Computed values

Task: estimate the PBEsol (partly with r²SCAN force constants) + T-matrix and Boltzmann transport result for a N atom occupying an As lattice site (N_As) in zinc-blende aluminium arsenide (space group F4̄3m) (neutral, 1e20 defects/cm³) (remark: the same calculation in r2SCAN missed its lab check).
Answer: mean phonon-defect scattering rate at 0.5 THz (mass perturbation only) 0.013 ns⁻¹, mean phonon-defect scattering rate at 1 THz (mass perturbation only) 0.21 ns⁻¹, mean phonon-defect scattering rate at 1.5 THz (mass perturbation only) 1.1 ns⁻¹, mean phonon-defect scattering rate at 2 THz (mass perturbation only) 4.5 ns⁻¹, mean phonon-defect scattering rate at 3 THz (mass perturbation only) 36 ns⁻¹ and mean phonon-defect scattering rate at 4 THz (mass perturbation only) 83 ns⁻¹

Task: estimate the PBEsol (partly with r²SCAN force constants) + T-matrix and Boltzmann transport result for H on C's site in C (space group Fd-3m) (charge -1, 2 unpaired electrons, H relaxed off the site, no free-carrier scattering, 1e20 defects/cm³) (remark: the same calculation in r2SCAN missed its lab check on dopants that give free carriers; leaves out scattering by the defect's spin or reorientation; from a small supercell, whose images affect the defect strongly).
Answer: mean phonon-defect scattering rate at 4 THz (mass perturbation only) 0.036 ns⁻¹, mean phonon-defect scattering rate at 6 THz (mass perturbation only) 0.18 ns⁻¹, mean phonon-defect scattering rate at 8 THz (mass perturbation only) 0.54 ns⁻¹, mean phonon-defect scattering rate at 12 THz (mass perturbation only) 2.6 ns⁻¹, mean phonon-defect scattering rate at 16 THz (mass perturbation only) 9.2 ns⁻¹ and mean phonon-defect scattering rate at 24 THz (mass perturbation only) 39 ns⁻¹

Task: estimate the PBEsol (partly with r²SCAN force constants) + T-matrix and Boltzmann transport result for a Fe atom occupying a C lattice site (Fe_C) in 4H-carborundum (4H polytype, quasi-cubic (k) C site, neutral, Fe relaxed off the site, like an interstitial beside a vacancy, 1e20 defects/cm³) (remark: the same calculation in r2SCAN missed its lab check; from a small supercell, whose images affect the defect strongly).
Answer: mean phonon-defect scattering rate at 2 THz (mass perturbation only) 0.22 ns⁻¹, mean phonon-defect scattering rate at 3 THz (mass perturbation only) 1.4 ns⁻¹, mean phonon-defect scattering rate at 4 THz (mass perturbation only) 5.9 ns⁻¹, mean phonon-defect scattering rate at 6 THz (mass perturbation only) 82 ns⁻¹, mean phonon-defect scattering rate at 8 THz (mass perturbation only) 93 ns⁻¹ and mean phonon-defect scattering rate at 12 THz (mass perturbation only) 47 ns⁻¹

Task: estimate the PBEsol (partly with r²SCAN force constants) + T-matrix and Boltzmann transport result for a Nb atom occupying an In lattice site (Nb_In) in IGZO (space group R3m) (ordered model, charge +2, no free-carrier scattering, 1e20 defects/cm³) (remark: the same calculation in r2SCAN missed its lab check on dopants that give free carriers; the change in the bonds probably reaches beyond the atoms calculated; the real, disordered material conducts heat much less well).
Answer: mean phonon-defect scattering rate at 0.5 THz (mass perturbation only) 0.00060 ns⁻¹, mean phonon-defect scattering rate at 1 THz (mass perturbation only) 0.0095 ns⁻¹, mean phonon-defect scattering rate at 1.5 THz (mass perturbation only) 0.056 ns⁻¹, mean phonon-defect scattering rate at 2 THz (mass perturbation only) 0.16 ns⁻¹, mean phonon-defect scattering rate at 3 THz (mass perturbation only) 11 ns⁻¹ and mean phonon-defect scattering rate at 4 THz (mass perturbation only) 4.3 ns⁻¹